Calculated properties

Q: What does r2SCAN meta-GGA give for Be replacing Ga in CuAu-I ordered In0.5Ga0.5As in No. 115 (In and Ga in alternate (001) planes (the real alloy is mostly random), charge -1, D2d symmetry, atom: the defect's Be, with 4 As as neighbours)?
A: The on-site force constant (stiffest axis, with all other atoms held) is 5.70 eV/Å², the on-site force constant (middle axis, with all other atoms held) is 5.69 eV/Å² and the on-site force constant (softest axis, with all other atoms held) is 5.58 eV/Å².

Q: What does r2SCAN meta-GGA give for a pair made of a Ga-on-Zn antisite and an O interstitial in InGaZnO4 (IGZO) in No. 10 (cation-ordered cell, M = 1 μB at charge 0, M = 0 μB at charge -1) (remark: one charge is never the lowest (negative U); from an extrapolated curve; such barriers missed their lab check, and real ones can be far lower)?
A: The classical capture barrier from the configuration-coordinate curves (hole capture at charge -1) is 0.00 eV.

Q: What does DD-PBE0 on HSE06 geometries give for Mn replacing Si in zinc-blende Si0.5Ge0.5 in No. 216 (an ordered alloy, charge +1, spin 1, about Td symmetry, nucleus: Si with 4 Ge at 2.40 Å, 6.79 Å from the atom with the most spin, mean of 12 alike) (remark: may be spin-contaminated)?
A: The net spin on the atom (in its Voronoi cell) is -0.004 electrons.

Q: What does r2SCAN-D4//ωB97X-D3(BJ) give for the pre-reaction complex of the gas-phase oxidative addition Ru(CH2CHCH2)2 + HCl → RuH(CH2CHCH2)2Cl (multiplicity = 1) (remark: not checked against measurements)?
A: The enthalpy at 298 K relative to the separated reactants is -42.5 kJ/mol.